Ni2In3 (space group P-3m1) was studied in r2SCAN, where its magnetization M equals 0.00 Bohr magnetons per atom. BaCrP2O7 (space group P-1) was studied in r2SCAN+U, where its magnetization M equals 0.00 Bohr magnetons per atom. Within r2SCAN, Sc2IrIn (space group Fm-3m) is found to have a magnetization M of 0.00 Bohr magnetons per atom. Within r2SCAN, Sc5O2 (space group C2/c) is found to have a magnetization M of 0.00 Bohr magnetons per atom. TiTe5 (space group Cmcm) was studied in vdW-DF3-opt2, where its magnetization M equals 0.00 Bohr magnetons per atom. Within r2SCAN, LaRhAl6 (space group P4/mmm) is found to have a magnetization M of 0.00 Bohr magnetons per atom. Cu8In (space group I4/mmm) was studied in r2SCAN, where its magnetization M equals 0.00 Bohr magnetons per atom. Within PBEsol, YPd2Si2 (space group I4/mmm) is found to have a magnetization M of 0.00 Bohr magnetons per atom. Ca2In2S5 (space group P-3m1) was studied in r2SCAN, where its magnetization M equals 0.00 Bohr magnetons per atom. Within r2SCAN+rVV10, La2BiTe (space group R-3m) is found to have a magnetization M of 0.00 Bohr magnetons per atom. Within r2SCAN+rVV10, Sc4SbTe3 (space group Cmmm) is found to have a magnetization M of 0.00 Bohr magnetons per atom. zinc indium selenide (ZnIn2Se4) (space group I-4) was studied in HSE06, where its magnetization M equals 0.00 Bohr magnetons per atom.